Calculated properties

1. Mg3TiO5 [R-3m]: DFT-r2SCAN magnetic moment per atom 0.00 Bohr magnetons per atom
2. Zr2RuO6 [Pbcn, No. 60]: DFT-r2SCAN formation enthalpy -2.77 eV atom⁻¹